We ran DD-r2SCAN on N_{i} in monoclinic hafnium oxide (μ_tot(q = 0) = 1 μB, μ_tot(q = -1) = 0 μB) (remark: the host also self-traps holes; such values missed their lab check) and found that its vertical emission energy if radiative (hole capture at charge -1) is 1.45 eV and its vertical photoionization energy (hole release from charge 0) is 4.93 eV.
When the reaction CH3O3S* → CH3O2S* + O* at a full inhibitor layer of methanesulfonic acid (bound by MeSO3H → CH3SO3* + ½ H2; 5.7 per nm²) on Ru(0001) (clean surface) (supercell area of 1.57 nm²) is calculated with transition-state theory on r2SCAN+rVV10 (remark: this method missed its lab check on layers' densities and losses; faster ways of decomposing weren't searched; the product can fall back, so it assumes a further step that takes 1 s; the products may lie far above their lowest places; with estimated vibrations), the log10 of the net rate per site in s⁻¹, ignoring competing reactions (150 °C) is -19.5, the log10 of the net rate per site in s⁻¹, ignoring competing reactions (250 °C) is -15.8, the log10 of the net rate per site in s⁻¹, ignoring competing reactions (350 °C) is -13.2 and the log10 of the net rate per site in s⁻¹, ignoring competing reactions (450 °C) is -11.4.
We ran rev-vdW-DF2 on a lone Co ad-atom directly on GaN(10-10), with no layer in between (remark: the same calculation in r2SCAN+rVV10 missed its lab check on metal adatoms; functionals disagree on its spin) and found that its adsorption energy from the free atom (negative if bound) is -2.761 eV.
When gaseous VOBr2 (name: dibromooxovanadium) is calculated with r2SCAN-D4//ωB97X-D3(BJ) (remark: not checked against measurements; the double hybrid and the other functionals disagree), the vertical ionization energy is 9.52 eV.
When I in place of one Si atom 5.6 Å below the Si-terminated ZrSi2(021) surface (axes c < a < b) is calculated with r2SCAN+rVV10 on rescaled rev-vdW-DF2 geometries (remark: the same calculation in rev-vdW-DF2 missed its lab check on pure metals), the substitution energy (I taken from gaseous HI minus ½ H2, Si returned to solid Si) is 3.14 eV.
We ran DFT (r2SCAN) on an interstitial O2 molecule in a-InGaZnO of composition In:Ga:Zn = 1:3:6 (remark: a learned potential made the glass; not checked against measurements, and a related check on crystals missed) and found that its standard deviation over sites beside voids of the transition level (0/-2) is 0.27 eV, its standard deviation over sites beside voids of the transition level (0/-1) is 0.27 eV and its standard deviation over sites beside voids of the transition level (-1/-2) is 0.37 eV.
We ran PBE0-D3(BJ) on the gas-phase reaction La(NHMe)3 → LaH(NHMe)2 + HN=CH2 and found that its magnitude of the transition state's imaginary frequency is 187 cm-1, its C-H distance in the transition state (breaking bond) is 2.712 Å, its La-N distance in the transition state (breaking bond) is 2.636 Å and its La-H distance in the transition state (forming bond) is 2.211 Å.
We ran harmonic transition-state theory on optB88-vdW//rev-vdW-DF2 on the reaction Mo((CH3)3CN)2(N(CH3)2)2* → Mo((CH3)3CN)2(CH3NCH2)(N(CH3)2)* + H* on Mo(110) precovered with 1.1 (CH3)3CN per nm² (1.75 nm² cell) (remark: the same calculation in rev-vdW-DF2 missed its lab check on clean surfaces' barriers; may be too fast, as any rise to the separated fragments isn't counted) and found that its log10 of the reaction probability per collision from the gas (300 °C, if the layer doesn't block it) is 0.0.
When divanadium nitride (V2N) [P-31m] is calculated with DFT (r2SCAN), the lattice constant a is 4.882 Å and the lattice constant c is 4.520 Å. Experiment gives V2N (P-31m) a = 4.91, c = 4.541 Å (β, hexagonal ε-Fe2N type, at nitrogen-rich phase boundary).
When cobalt diffusing by the vacancy mechanism in dimolybdenum carbide (Mo2C) [Pbcn] (Mo-site substitution plus Mo vacancy, a < c < b cell convention) is calculated with PBEsol on r2SCAN geometries, the magnetic moment of Co (in the lowest state) is 0.0 μB.
When Au4In2K [I4/mcm] (r²SCAN geometry) is calculated with r2SCAN + Boltzmann transport with a constant mean free path (remark: this method missed its lab check; the bands' parts of the mean Hall coefficient nearly cancel, so unequal scattering could change even its sign; so anisotropic that a polycrystal's value can lie far from the mean), the ordinary weak-field Hall coefficient at 295 K (negative if electron-like) (field along a) is -1.85 ×10⁻¹⁰ m³/C, the ordinary weak-field Hall coefficient at 295 K (negative if electron-like) (field along c) is 4.60 ×10⁻¹⁰ m³/C and the ordinary weak-field Hall coefficient at 295 K (negative if electron-like) (averaged over directions) is 0.303 ×10⁻¹⁰ m³/C.
We ran optB86b-vdW on AbA-BcB-CaC-AbA-BcB stacked MoSe2 with layer number N = 5 (site letters run upward through the stack, cations lowercase and anions uppercase) (remark: not checked against measurements) and found that its lattice constant (fixed at the lone layer's) is 3.291 Å, its interlayer binding energy (per interface) is 24.98 meV/Å², its electrostatic potential step (vacuum above minus below) is -209.9 mV and its out-of-plane 2D polarization (positive upward) is -1.858 pC/m.
We ran r2SCAN-D4/SMD//B3LYP-D4 on the cleavage of the Sn–O bond in the tin-oxo resist model cluster Sn(CH3)(OH)2-OSn(OH)2CH3 by aqueous HF (3 additional explicit water molecules, 1 M etchant, pathway in which the metal first binds the incoming group) (remark: this method missed its lab check; includes the metal's uptake of water; the metal may hold too few waters; forms with a further bridge, which can be much lower, were left out) and found that its Gibbs energy of the third intermediate relative to the separated reactants (with the bond whole and a new group other than water on the metal, 25 °C) is -26.0 kJ/mol and its Gibbs energy of the product complex relative to the separated reactants (25 °C) is -30.7 kJ/mol.
When the reaction AlH(OH2)(g) + e⁻ → AlH⁻(g) + H2O⁺(g) + e⁻ is calculated with r2SCAN-D4//ωB97X-D3(BJ) (remark: not checked against measurements; a structure keeps a stray imaginary mode), the thermochemical threshold energy at 0 K is 12.37 eV.
We ran HSE06 on r2SCAN+rVV10 geometries on Lu-doped antipolar orthorhombic Pbca Hf0.5Zr0.5O2 with 12.5% Lu on the cation sites and 3.12% charge-compensating O vacancies on the O sites (cell and ions relaxed to zero stress, single Hf14Zr14Lu4O62 SQS cell) (remark: not checked against measurements) and found that its highest filled level relative to the polar Pca21 phase's (aligned at the anions) is -0.07 eV and its lowest empty level relative to the polar Pca21 phase's (aligned at the anions) is -0.07 eV.
We ran RPBE + dilute-defect thermodynamics with r2SCAN vibrations on interstitial Ni in Ni5Al3 [Cmmm] (Ni-Ni dumbbell on Ni's site, oriented about ⟨010⟩, with the a axis shorter than b) (remark: not checked against measurements) and found that its log10 of the equilibrium concentration per lattice site at 400 °C (stoichiometric crystal) is -22.6, its log10 of the equilibrium concentration per lattice site at 400 °C (0.2 at.% excess Al) is -23.0 and its log10 of the equilibrium concentration per lattice site at 400 °C (0.2 at.% excess Ni) is -22.2.